First-principles data

| compound | symmetry | functional | cohesive energy with spin-orbit coupling [eV/atom] |
|---|---|---|---|
| full-Heusler Fe₂TaAl | No. 225 | DFT (r2SCAN) | 5.37 |